DFT results

[SevenNet-l3i5 (machine-learned potential)] Zr2NO (space group R-3m) (remark: without LO-TO splitting): top zone-centre optical mode = 556 cm-1
[GLLB-SC] HfSSe, sheet: calculated energy gap = 1.78 eV